Computed values

AM05 predicts that the aluminum gallium hydride AlGaH6 (Imma, orthorhombic) has a maximum phonon frequency at Γ (simulation cell) of 1783 cm-1 and a mixing energy relative to AlH3 and GaH3 in the Fd-3m structure of 9.956 meV atom⁻¹.